Computed values

Calculations on a (101) slab of Ca-Pt-Au compound Ca4PtAu (film thickness ~12 Å, {111}-oriented with respect to the parent cubic axes) with DFT (PBEsol) yield a density of electronic states g(E) within roughly 0.2 eV on either side of the Fermi level of 0.351 states/eV per atom.
Calculations on the (10-10) surface of yttrium bismuth sulfide (Y3Bi2S) in P-3m1 (14.6-Å-thick slab) with vdW-DF2 (remark: doubtful) yield a density of electronic states g(E) within roughly 0.2 eV on either side of the Fermi level of 0.469 states/eV per atom.
Calculations on the (010) surface of VRh5 in Cmmm (22.5 Å film) with hybrid DFT (HSE06) yield a density of electronic states g(E) within roughly 0.2 eV on either side of the Fermi level of 0.615 states/eV per atom.
Calculations on the (101) surface of hafnium germanide (Hf2Ge) in I4/mcm (8.2-Å-thick slab) with DFT (r2SCAN) yield a density of electronic states g(E) within roughly 0.2 eV on either side of the Fermi level of 0.620 states/eV per atom.
With hybrid DFT (HSE06), we obtain for palladium gold antimonide (PdAuSb2) in P-3m1 a density of electronic states g(E) within roughly 0.2 eV on either side of the Fermi level of 0.347 states/eV per atom and an average band velocity magnitude at E_F of 9.063 10⁵ m/s.
Calculations on a (001) slab of Ca-Ga-Al compound CaGaAl2 (≈11-Å-thick layer with the outermost Al substituted by In, indices in the ordered crystal's lattice basis) with DFT (LDA) (remark: doubtful) yield a density of electronic states g(E) within roughly 0.2 eV on either side of the Fermi level of 0.460 states/eV per atom.
With vdW-DF, we obtain for the (100) surface of cesium rhodium arsenide (CsRh2As2) in I4/mmm (8.0-Å-thick slab) a density of electronic states g(E) within roughly 0.2 eV on either side of the Fermi level of 0.749 states/eV per atom.
With DFT (LDA), we obtain for the (11-20) surface of tantalum chromium aluminum carbide (TaCrAlC) in P-6m2 (7.4-Å-thick slab) a density of electronic states g(E) within roughly 0.2 eV on either side of the Fermi level of 0.713 states/eV per atom, a spin polarisation near the Fermi level of 12.52 % and a maximum spin magnetic moment on a single atom of 2.819 μ_B.
Calculations on the (110) surface of Fe-Rh-In compound FeRh2In in Fm-3m (6.5-Å-thick slab) with vdW-DF-cx yield a density of electronic states g(E) within roughly 0.2 eV on either side of the Fermi level of 0.703 states/eV per atom, a spin polarisation near the Fermi level of -42.51 % and a maximum spin magnetic moment on a single atom of 3.331 μ_B.
With DFT (PBEsol), we obtain for the (10-10) hexagonal NiFeGe surface (10.4-Å-thick slab) (remark: not the ground state) a density of electronic states g(E) within roughly 0.2 eV on either side of the Fermi level of 0.901 states/eV per atom, a spin polarisation near the Fermi level of -46.27 % and a maximum spin magnetic moment on a single atom of 2.408 μ_B.
With AM05, we obtain for the (100) surface of Co2Zn2Ga in P4/mbm (8.8 Å film) a density of electronic states g(E) within roughly 0.2 eV on either side of the Fermi level of 0.760 states/eV per atom, a spin polarisation near the Fermi level of -48.44 % and a maximum spin magnetic moment on a single atom of 1.237 μ_B.
Calculations on an atomically thin sheet of tantalum silver fluoride (Ta2AgF12) in P-1 (2L) with HSE06+D3(BJ) yield a density of electronic states g(E) within roughly 0.2 eV on either side of the Fermi level of 0.371 states/eV per atom.
With MS0, we obtain for the (001) surface of Ti-Mo-Ir compound Ti3MoIr in Cmcm (4.4-Å-thick slab) a density of electronic states g(E) within roughly 0.2 eV on either side of the Fermi level of 0.827 states/eV per atom.
Calculations on a sheet of Ti2ZrMoSe8 in C2/m (1 layer) with DFT (LDA) yield a density of electronic states g(E) within roughly 0.2 eV on either side of the Fermi level of 0.639 states/eV per atom and a maximum spin magnetic moment on a single atom of 0.002 μ_B.
With hybrid DFT (HSE06), we obtain for the (110) surface of Ti-Ru-Rh-In compound TiRuRhIn in F-43m (4.4-Å-thick slab) a density of electronic states g(E) within roughly 0.2 eV on either side of the Fermi level of 0.369 states/eV per atom.
Calculations on the (100) surface of LaYbO3 in Pnma (12.0 Å film) with DFT (r2SCAN) (remark: 4f levels left out) yield a density of electronic states g(E) within roughly 0.2 eV on either side of the Fermi level of 1.748 states/eV per atom.
With r2SCAN-L, we obtain for the (001) surface of Ba-Pd-Zn compound BaPdZn2 in Cmcm (11.3-Å-thick slab) a density of electronic states g(E) within roughly 0.2 eV on either side of the Fermi level of 0.482 states/eV per atom.
Calculations on the (001) surface of SrBiAs in Cmcm (10.8 Å film) with DFT (PBEsol) (remark: doubtful) yield a density of electronic states g(E) within roughly 0.2 eV on either side of the Fermi level of 0.589 states/eV per atom.
With DFT (PBEsol), we obtain for the (010) surface of Y5HfN6 in C2/m (15.2 Å film) a density of electronic states g(E) within roughly 0.2 eV on either side of the Fermi level of 0.219 states/eV per atom.
With r2SCAN+SOC, we obtain for the (101) surface of hafnium molybdenum germanide (Hf4MoGe3) in I4/mcm (9.3-Å-thick slab) a density of electronic states g(E) within roughly 0.2 eV on either side of the Fermi level of 0.617 states/eV per atom.
With DFT (r2SCAN), we obtain for the Mg-Y-Cu-Zn compound Mg3Y3CuZn2 in P-62m a density of electronic states g(E) within roughly 0.2 eV on either side of the Fermi level of 0.767 states/eV per atom.
Calculations on the (001) surface of Ba-Y-Ru compound BaY3Ru in Pmma (19.9-Å-thick slab) with BLYP yield a density of electronic states g(E) within roughly 0.2 eV on either side of the Fermi level of 1.098 states/eV per atom.
With HSE12s, we obtain for the (001) surface of Y-Ni-Au compound YNiAu in P2_1/c (13.7-Å-thick slab) a density of electronic states g(E) within roughly 0.2 eV on either side of the Fermi level of 0.500 states/eV per atom.
With DFT (LDA), we obtain for the (101) surface of Fe-Pt-Pd-Ni compound Fe2PtPdNi2 in P4/mmm (5.1-Å-thick slab) a density of electronic states g(E) within roughly 0.2 eV on either side of the Fermi level of 1.241 states/eV per atom, a spin polarisation near the Fermi level of -64.39 % and a maximum spin magnetic moment on a single atom of 3.017 μ_B.